DFT results

With DFT (LDA), we obtain for a neutral N vacancy (site 2 of 6) in GaAl5N6 (space group Amm2) (48-atom cell) a total spin moment ms of the cell of 1 μB and a highest spin moment of any atom of 0.319 μB.
With OFR2, we obtain for a neutral missing sulfur atom (v_S) (6-fold site) in triclinic bismuth sulphide (space group P-1, no. 2) (30-atom cell, Bi-rich growth conditions) (remark: doubtful: it includes the strain energy of another functional's geometry) a ΔEf of 1.46 eV.